Calculated properties

compound & system & functional & remark & Franck-Condon photoionization energy for hole release from charge +2 [eV] \\
\hline
monoclinic hafnia & O monovacancy complexed with Hf-site In, on the O site with 3 Hf neighbours at a mean 2.08 Å, net spin 1 μB at charge +2 and 0 μB at charge +1 & DD-r²SCAN & the host also self-traps holes; such values missed their lab check & 2.15 \\